DFT results

[DFT-r2SCAN] orthorhombic YRuCu (Imma), ε_biax = +2% in the (001) plane, all other strains zero: lowest zone-center optical phonon frequency (negative if imaginary) = 106.9 cm^-1